crystal, space group, system, functional, remark, result
Ga3InN4, I4/mmm, -, GGA-PBE, doubtful: it includes the strain energy of another functional's geometry, formation energy -0.01 eV/atom
In3AlAs4, Pm, -, HSEsol, doubtful: it includes the strain energy of another functional's geometry, energy relative to the Cm order with 42% unlike pairs 4.839 meV/atom
Mo3S4Te2, -, "sheet, -1.6% uniaxial strain along a shortest lattice vector", GGA-PBEsol, -, lattice constant a 3.202 Å; lattice constant b 16.84 Å; mean distance to the nearest neighbour 2.456 Å; height between the outermost atoms 3.534 Å; shortest distance from Mo to its first shell of neighbours 2.380 Å; longest distance from Mo to its first shell of neighbours 2.706 Å
rhombohedral Sb, -, started as R-3m, GGA-PBE, doubtful: it includes the strain energy of another functional's geometry, energy relative to the Pm-3m structure -30.15 meV/atom
MnFeCo3Pd3, Pmmm, -, r2SCAN+rVV10, -, magnetic moment 1.63 μB/atom
Sc3Al5N8, Pm, -, GGA-PBEsol, -, density 3.388 g/cm³; mean distance to the nearest neighbour 1.924 Å; lattice constant a 5.762 Å; lattice constant b 3.265 Å; lattice constant c 9.947 Å; β of the conventional cell 90.16 °
GeSi3, P-4m2, "+2% biaxial strain in the (100) plane, other dimensions held", GGA-PBEsol, -, "energy relative to the unstrained cell 10.62 meV/atom; mean in-plane stress, positive in tension 3.978 GPa"
Zn4SeTe3, P-4m2, -, GW (G₀W₀@PBE), -, calculated band gap 1.99 eV
YInSc2Al2N6, C2, +1.6% uniaxial strain along [010], GW (G₀W₀@PBE), -, calculated smallest direct gap 3.128 eV
SrCa3Hg2Sn2, P-4m2, +3% uniaxial strain along [001], GGA-PBE, -, mean transverse strain -0.542 %
GeSiO4, Cmmm, +3% biaxial strain in the (001) plane, GGA-PBE, -, mean electronic relative permittivity 3.931
HfWO5, Pm, -, GGA-PBE, -, calculated band gap 0.58 eV